DFT results

F7 O5 V4 in P1, #1
functional: HSE06
Λ50 at 300 K (phonon BTE, HSE06): 7.3 nm
fraction of the scattering of heat-carrying phonons arising from four-phonon (4ph) processes in an HSE06 Boltzmann transport calculation at 300 K: 12.0 %

Sr6Y2Al4O15 in C2
functional: an independent-particle absorption spectrum (r²SCAN, shifted to HSE06's gap)
Δn(ω→0) in the IPA: 0.020
variation of the optical absorption onset with polarisation: 0.22 eV
zero-frequency IPA refractive index n(0): 1.77
high-frequency dielectric constant ε∞ in the independent-particle approximation: 3.13
linear absorption coefficient at a wavelength of 589 nm: 0.00 per μm
birefringence at 589 nm (if below the direct band gap): 0.021

Fe6 Ge6 Sc1 in P6/mmm, #191
functional: r²SCAN
heat of formation: -0.21 eV per atom

Hf7 O16 Sr2 in R-3, #148, temperature: 300, mass of: Sr, mass: 137.3
functional: Boltzmann equation in r²SCAN, with Sr's mass set to 137.3
relative coherence contribution to the lattice thermal conductivity at 300 K (BTE, r2SCAN, one element's mass changed): 10.76 %
relative weight of four-phonon processes in the scattering of heat-conducting phonons at 300 K after changing the mass of one atomic species (r2SCAN Boltzmann transport): 4.3 %
phonon MFP at 50% κL accumulation at 300 K from the r2SCAN BTE with the atomic mass of one element modified: 45.3 nm
lattice thermal conductivity along the a axis at 300 K from the Boltzmann transport equation in r2SCAN with the atomic mass of one element changed: 5.47 W m-1 K-1
κL along b at 300 K (r2SCAN, phonon BTE, modified mass for one element): 5.47 W m-1 K-1
c-axis lattice thermal conductivity at 300 K from the Boltzmann transport equation in r2SCAN with the atomic mass of one element altered: 6.73 W m-1 K-1

SrAgTeF in P4/nmm
functional: r²SCAN+rVV10
net spin moment: 0.00 μB per atom

Mg2ZnP2 in P3m1, start: r²SCAN, carriers: holes
functional: G0W0@r²SCAN
single-shot GW effective mass of holes in the lightest direction: 0.22 m₀
G0W0 hole effective mass along the heaviest direction: 1.64 m₀
valence-band density of states mass from G₀W₀: 0.79 m₀
assured valence-band density of states effective mass in the G0W0 approximation: 0.79 m₀
hole Fermi-surface complexity factor from one-shot GW: 1.9
assured Fermi surface complexity factor for holes from G0W0: 1.9

ordered Cd0.8Zn0.2Se in I-4, #82
functional: r²SCAN
heat of formation: -0.78 eV per atom

TaNbC2 in R-3m
functional: G0W0@r²SCAN
inelastic lifetime τ of 2 eV electrons in the G0W0 approximation: 8.5 fs
G₀W₀ IMFP for 2 eV electrons: 5.8 nm
G₀W₀ IMFP for 5 eV electrons: 1.6 nm
G0W0 hole lifetime at 2 eV: 12.9 fs
hot-hole inelastic mean free path λh at 2 eV from one-shot GW: 7.7 nm